Simulation summary

crystal  space group  system  functional  remark  tensile surface stress averaged over directions [N/m]
PdSbSe (1 0 0)  P2_13  terminated by SbSe over 2 Pd  r²SCAN  -  1.7
Zn3SrBa (0121)  Cmcm  terminated by Ba over 2 Zn (out of Sr2Zn6), Ba, half a plane of Sr2Zn6, Ba, Sr2Zn4 (out of Sr2Zn6) and Ba  r2SCAN+rVV10  -  0.2
Ga3Ti5 (10-11)  P6_3/mcm  terminated by Ti over Ga  r²SCAN  -  0.5
Bi2Mg2Ba (1 0 1)  I4/mmm  terminated by half a plane of Ba over Mg  r2SCAN+rVV10  -  -0.1
RbEr2Cu3S5  Cmcm  (130) surface, ending in Cu over Rb  r²SCAN  4f levels left out  0.4
Nb2Bi4O11 (1 0 1)  P-1  terminated by 2 O (out of BiO2) over Bi (out of BiO2) and Bi  r²SCAN  -  0.6
CuYBaTe3 (1 3 0)  Cmcm  terminated by Cu over Ba  r2SCAN+rVV10  -  0.6
Cr5Se8  C2/m  (20-1) surface, ending in Se over Cr, Se and Se  r²SCAN  -  0.2
half-Heusler CdLiAs (1 1 0)  F-43m  terminated by CdLiAs over CdLiAs  r²SCAN  -  0.3
Pd7Mn (0 4 1)  Cmmm  terminated by Pd7Mn over Pd7Mn  r²SCAN  -  2.0
silver thioarsenate (0 0 1)  I-42m  terminated by half a plane of Ag over 2 S  r²SCAN  -  0.1
SnSbBS4 (1 0 0)  P2_1  terminated by half a plane of S over B  r2SCAN+rVV10  -  -0.1
GaBa4O (0 1 0)  P2_1/m  terminated by Ba over Ba2GaO  r²SCAN  -  0.5
TaNb2B4  Immm  (101) surface, ending in B over Nb  r²SCAN  -  3.3
Heusler GaZrNi2 (1 0 0)  -  terminated by half a plane of Ni over ZrGa  r²SCAN  -  3.3
scheelite-type scandium vanadate (1 0 1)  I4_1/a  terminated by ScO over O  r²SCAN  -  0.1